DFT results

Co(CO)3(NO) adsorbed on amorphous SiO2 film surface with an areal OH density of 4.1/nm² (simulation cell cross-section 1.45 nm²) was studied in ωB97M-V//r2SCAN+rVV10 (remark: not checked against measurements; its electronic state is in doubt; one patch of a glass that a learned potential made; the slab has a lower form), where its adsorption energy for molecular (undissociated) adsorption, negative if favourable equals -0.69 eV.

(ethylcyclopentadienyl)(pyrrolyl)ruthenium adsorbed on a full inhibitor layer of aniline (bound by aniline → C6H6N* + ½ H2; 5.4 per nm²), less one molecule per cell, on clean Cu(111) (simulation cell cross-section 1.48 nm²) was studied in optB88-vdW//r2SCAN+rVV10 (remark: not checked against measurements), where its adsorption energy for molecular (undissociated) adsorption, negative if favourable equals -0.77 eV.

Within optB88-vdW//r2SCAN+rVV10, H2 adsorbed on a full inhibitor layer of trimethoxy(phenyl)silane (bound by SiPh(OMe)3 → SiC9H13O3* + ½ H2; 1.3 per nm²) on bare W(110) (1.48 nm² cell) (remark: r2SCAN+rVV10 missed its lab check on layers' densities and losses; some of the layer's molecules broke further as it was packed) is found to have an adsorption energy for molecular (undissociated) adsorption, negative if favourable of -0.12 eV.

Within HSE06-D3(BJ)//r2SCAN+rVV10, tetrakis(dimethylamido)hafnium adsorbed on a full inhibitor layer of FC6H4NH2 (bound by FC6H4NH2 + OH* → C6H5NF* + H2O; 3.3 per nm²), less one molecule per cell, on amorphous HfO2 film surface with an areal OH density of 6.7/nm² (simulation cell cross-section 1.19 nm²) (remark: not checked against measurements; one patch of a glass that a learned potential made) is found to have an adsorption energy for molecular (undissociated) adsorption, negative if favourable of -1.31 eV.

Bis(cyclopentadienyl)cobalt adsorbed on a full inhibitor layer of aniline (bound by aniline → C6H6N* + ½ H2; 1.9 per nm²) on clean Ru(0001) (simulation cell cross-section 1.57 nm²) was studied in optB88-vdW//r2SCAN+rVV10 (remark: not checked against measurements), where its adsorption energy for molecular (undissociated) adsorption, negative if favourable equals -1.13 eV.

Tetrakis(dimethylamido)hafnium adsorbed on a full inhibitor layer of pinacolborane (bound by HBpin + H* → BC6H12O2* + H2; 1.7 per nm²), less one molecule per cell, on NH2/NH-terminated amorphous Si3N4 (4.3 NH2/nm², 4.3 NH/nm²) (simulation cell cross-section 1.16 nm²) was studied in HSE06-D3(BJ)//r2SCAN+rVV10 (remark: not checked against measurements; crowded by its periodic images; one patch of a glass that a learned potential made; the slab has a lower form), where its adsorption energy for molecular (undissociated) adsorption, negative if favourable equals -1.31 eV.

Within rev-vdW-DF2//r2SCAN+rVV10, tricarbonyl(cycloheptatriene)molybdenum adsorbed on a full inhibitor layer of trimethoxy(propyl)silane (bound by Si(nPr)(OMe)3 → SiC5H13O2* + CH3O*; 1.7 per nm²) on clean (100) surface of TiN (simulation cell cross-section 1.78 nm²) (remark: not checked against measurements) is found to have an adsorption energy for molecular (undissociated) adsorption, negative if favourable of -0.61 eV.